Compound & Theory & Result \\
\hline
fourfold-coordinated vacancy adjacent to two Y dopants in HfO$_2$ at Δμ(O) = −4.15 eV & hybrid DFT (HSE06) & thermal trap depth (1st electron) 2.05 eV; relaxation energy (1st e⁻) 1.13 eV \\
3-fold coordinated V$_O$ with neighboring Sn and Y in ZrO$_2$ for Δμ(O) = −3 eV & VASP (HSE06 single points, Freysoldt) & thermal trap depth (1st electron) 1.67 eV; relaxation energy (1st e⁻) 1.70 eV; vertical trap depth of the first electron 3.37 eV; binding energy (BE) 1.16 eV \\
Y$_2$O$_3$ with a vacant four-coordinated site next to tin and scandium under Δμ(O) = −4 eV conditions & VASP (PBEsol, Makov-Payne) & thermal trap depth (1st electron) 2.60 eV; vertical trap depth of the first electron 3.88 eV \\